Simulation summary

- amorphous Ga-Zn oxide (Ga:Zn = 5:1), O atom (bonded to 3 Ga; to 2 Ga without the defect; 3.24 Å from the defect) at interstitial H (charge +1; as a hydroxyl; nearest metals Ga at 2.5 Å, Ga at 2.6 Å, Ga at 2.6 Å, Ga at 2.7 Å and Ga at 3.3 Å): HSE06 on r²SCAN geometries (remark: such values missed their lab check; a learned potential made the glass; includes a lasting rearrangement of the glass) C_Q(¹⁷O) 5.85 MHz
- IrSi (Pnma), free-standing 1.07 nm diameter [001] nanowire, 40 atoms per repeat, as Ir20Si20: DFT-r2SCAN (remark: not checked against measurements) energy per atom relative to the bulk crystal at 0 K 0.758 eV per atom, energy relative to bulk, normalised to the nominal surface area (T = 0 K) 2.30 J/m²
- bare GaAs(110), surface As atom (bonded to 3 Ga, and to F of the adsorbate; 0.4 Å below the adsorbate-free surface's top heavy atom) beside reacted XeF2 (split into Xe (with no bond to the surface), F (on Ga) and F (on As)), coverage 0.74 per nm²: PBEsol ΔSCF on r²SCAN+rVV10 geometries (remark: its lab check passed, but had no case like this; its calibration, in a metal, may not carry over; other products may be lower) As 3d5/2 binding energy (referenced to the vacuum level of the adsorbate-free surface, calibrated to one measured line) 46.94 eV
- 4H-SiC(0001), with one H on each top Si atom, after replacing 6.1 H per nm² by I, reaction H(surface) + HI(g) → I(surface) + H2(g), 0.98 nm² cell: r²SCAN+rVV10 (remark: this method missed its lab check on metals; on the hexagonally stacked one of this polytype's two terraces) ΔE<sub>r</sub> averaged over coverage from 0 to this value -0.43 eV, interval-averaged reaction energy (coverage from 3.1/nm² to the current coverage) -0.02 eV